DFT results

SrMgPtZn2 [Imm2] / r²SCAN / ωp 5.03 eV / root mean square (RMS) electron velocity on the Fermi surface 7.07 ×10⁵ m/s / ρλ 15.0 ×10⁻¹⁶ Ω m² / lowest plasma frequency ωp 4.55 eV / plasma frequency along the direction where it is highest 5.39 eV / ρ0λ along the best axis 12.6 ×10⁻¹⁶ Ω m²
Ca2ZnGa [Fm-3m] / r²SCAN / ωp 5.54 eV / root mean square (RMS) electron velocity on the Fermi surface 8.04 ×10⁵ m/s / ρλ 13.3 ×10⁻¹⁶ Ω m²
Ca3Ga9Al2 intermetallic [Immm] / r²SCAN / ωp 5.23 eV / root mean square (RMS) electron velocity on the Fermi surface 7.94 ×10⁵ m/s / ρλ 15.4 ×10⁻¹⁶ Ω m² / lowest plasma frequency ωp 4.89 eV / plasma frequency along the direction where it is highest 5.51 eV / ρ0λ along the best axis 14.4 ×10⁻¹⁶ Ω m²
AgAl3 intermetallic [P-1] / r²SCAN / ωp 8.21 eV / root mean square (RMS) electron velocity on the Fermi surface 11.3 ×10⁵ m/s / ρλ 8.69 ×10⁻¹⁶ Ω m² / lowest plasma frequency ωp 7.83 eV / plasma frequency along the direction where it is highest 8.80 eV / ρ0λ along the best axis 7.74 ×10⁻¹⁶ Ω m²
TaW4Si10 [I4/mmm] / r²SCAN / ωp 3.08 eV / root mean square (RMS) electron velocity on the Fermi surface 6.10 ×10⁵ m/s / ρλ 32.7 ×10⁻¹⁶ Ω m² / lowest plasma frequency ωp 2.22 eV / plasma frequency along the direction where it is highest 3.43 eV / ρ0λ along the best axis 26.4 ×10⁻¹⁶ Ω m²
CoRu2Ga3 intermetallic [P4/mmm] / r²SCAN / ωp 4.62 eV / root mean square (RMS) electron velocity on the Fermi surface 4.08 ×10⁵ m/s / ρλ 11.1 ×10⁻¹⁶ Ω m² / lowest plasma frequency ωp 3.70 eV / plasma frequency along the direction where it is highest 5.01 eV / ρ0λ along the best axis 9.51 ×10⁻¹⁶ Ω m²
cobalt nickel germanide (CoNi3Ge4) [Pm] / r²SCAN / ωp 3.88 eV / root mean square (RMS) electron velocity on the Fermi surface 5.02 ×10⁵ m/s / ρλ 17.5 ×10⁻¹⁶ Ω m² / lowest plasma frequency ωp 2.71 eV / plasma frequency along the direction where it is highest 4.58 eV / ρ0λ along the best axis 14.0 ×10⁻¹⁶ Ω m²
calcium iridium silver nitride (Ca2IrAgN) [P4/mmm] / r²SCAN / ωp 4.78 eV / root mean square (RMS) electron velocity on the Fermi surface 6.90 ×10⁵ m/s / ρλ 15.6 ×10⁻¹⁶ Ω m² / lowest plasma frequency ωp 2.98 eV / plasma frequency along the direction where it is highest 7.14 eV / ρ0λ along the best axis 7.36 ×10⁻¹⁶ Ω m²
VMnRuGa intermetallic [F-43m] / r²SCAN / ωp 1.86 eV / root mean square (RMS) electron velocity on the Fermi surface 2.02 ×10⁵ m/s / ρλ 30.8 ×10⁻¹⁶ Ω m²
Nb5Mo4Pt intermetallic [P4/mmm] / r²SCAN / ωp 4.59 eV / root mean square (RMS) electron velocity on the Fermi surface 4.24 ×10⁵ m/s / ρλ 11.8 ×10⁻¹⁶ Ω m² / lowest plasma frequency ωp 4.41 eV / plasma frequency along the direction where it is highest 4.68 eV / ρ0λ along the best axis 10.7 ×10⁻¹⁶ Ω m²
yttrium palladium selenide (Y2PdSe) [Cmcm] / r²SCAN / ωp 3.03 eV / root mean square (RMS) electron velocity on the Fermi surface 3.72 ×10⁵ m/s / ρλ 22.3 ×10⁻¹⁶ Ω m² / lowest plasma frequency ωp 1.77 eV / plasma frequency along the direction where it is highest 3.60 eV / ρ0λ along the best axis 17.3 ×10⁻¹⁶ Ω m²
HfPt9In2 intermetallic [P4/mmm] / r²SCAN / ωp 3.59 eV / root mean square (RMS) electron velocity on the Fermi surface 3.70 ×10⁵ m/s / ρλ 15.7 ×10⁻¹⁶ Ω m² / lowest plasma frequency ωp 3.41 eV / plasma frequency along the direction where it is highest 3.68 eV / ρ0λ along the best axis 14.9 ×10⁻¹⁶ Ω m²
AgSn3Te4 [P2/c] / r2SCAN+rVV10 / ωp 3.22 eV / root mean square (RMS) electron velocity on the Fermi surface 5.12 ×10⁵ m/s / ρλ 26.0 ×10⁻¹⁶ Ω m² / lowest plasma frequency ωp 3.15 eV / plasma frequency along the direction where it is highest 3.36 eV / ρ0λ along the best axis 24.4 ×10⁻¹⁶ Ω m²
YAu2Ga4 [Pnma] / r²SCAN / ωp 3.39 eV / root mean square (RMS) electron velocity on the Fermi surface 5.90 ×10⁵ m/s / ρλ 26.9 ×10⁻¹⁶ Ω m² / lowest plasma frequency ωp 2.40 eV / plasma frequency along the direction where it is highest 4.65 eV / ρ0λ along the best axis 14.7 ×10⁻¹⁶ Ω m²
ScTi2Al2 intermetallic [P4/mbm] / r²SCAN / ωp 1.27 eV / root mean square (RMS) electron velocity on the Fermi surface 0.97 ×10⁵ m/s / ρλ 32.8 ×10⁻¹⁶ Ω m² / lowest plasma frequency ωp 1.23 eV / plasma frequency along the direction where it is highest 1.35 eV / ρ0λ along the best axis 29.9 ×10⁻¹⁶ Ω m²
Y3Sb2Se [P-3m1] / r2SCAN+rVV10 / ωp 3.65 eV / root mean square (RMS) electron velocity on the Fermi surface 7.05 ×10⁵ m/s / ρλ 26.6 ×10⁻¹⁶ Ω m² / lowest plasma frequency ωp 3.04 eV / plasma frequency along the direction where it is highest 3.91 eV / ρ0λ along the best axis 23.3 ×10⁻¹⁶ Ω m²
CrPd2Cu2 intermetallic [C2/m] / r²SCAN / ωp 3.78 eV / root mean square (RMS) electron velocity on the Fermi surface 4.34 ×10⁵ m/s / ρλ 16.1 ×10⁻¹⁶ Ω m² / lowest plasma frequency ωp 2.95 eV / plasma frequency along the direction where it is highest 4.49 eV / ρ0λ along the best axis 11.8 ×10⁻¹⁶ Ω m²
ZrMnIn5 intermetallic [P4/mmm] / r²SCAN / ωp 2.97 eV / root mean square (RMS) electron velocity on the Fermi surface 5.16 ×10⁵ m/s / ρλ 32.6 ×10⁻¹⁶ Ω m² / lowest plasma frequency ωp 2.93 eV / plasma frequency along the direction where it is highest 2.98 eV / ρ0λ along the best axis 32.3 ×10⁻¹⁶ Ω m²
CsCl-type EuSe / r2SCAN+rVV10 / ωp 1.26 eV / root mean square (RMS) electron velocity on the Fermi surface 2.65 ×10⁵ m/s / ρλ 90.7 ×10⁻¹⁶ Ω m² / degree of spin polarization of the current 100 %
Ca2MgNi2 intermetallic [C2/c] / r²SCAN / ωp 3.17 eV / root mean square (RMS) electron velocity on the Fermi surface 4.25 ×10⁵ m/s / ρλ 22.0 ×10⁻¹⁶ Ω m² / lowest plasma frequency ωp 2.71 eV / plasma frequency along the direction where it is highest 3.48 eV / ρ0λ along the best axis 18.2 ×10⁻¹⁶ Ω m²
DyPdTl [P-62m] / r²SCAN / ωp 3.57 eV / root mean square (RMS) electron velocity on the Fermi surface 3.57 ×10⁵ m/s / ρλ 17.8 ×10⁻¹⁶ Ω m² / lowest plasma frequency ωp 2.69 eV / plasma frequency along the direction where it is highest 4.88 eV / ρ0λ along the best axis 9.55 ×10⁻¹⁶ Ω m²
MgNiPtIn [F-43m] / r²SCAN / ωp 6.76 eV / root mean square (RMS) electron velocity on the Fermi surface 7.56 ×10⁵ m/s / ρλ 8.35 ×10⁻¹⁶ Ω m²
scandium tungsten aluminum carbide (Sc2W4Al3C3) [C2/c] / r²SCAN / ωp 2.17 eV / root mean square (RMS) electron velocity on the Fermi surface 2.19 ×10⁵ m/s / ρλ 24.6 ×10⁻¹⁶ Ω m² / lowest plasma frequency ωp 2.03 eV / plasma frequency along the direction where it is highest 2.31 eV / ρ0λ along the best axis 21.6 ×10⁻¹⁶ Ω m²
ScTi2Rh3 intermetallic [P4/mmm] / r²SCAN / ωp 4.18 eV / root mean square (RMS) electron velocity on the Fermi surface 3.49 ×10⁵ m/s / ρλ 10.7 ×10⁻¹⁶ Ω m² / lowest plasma frequency ωp 3.85 eV / plasma frequency along the direction where it is highest 4.77 eV / ρ0λ along the best axis 8.83 ×10⁻¹⁶ Ω m²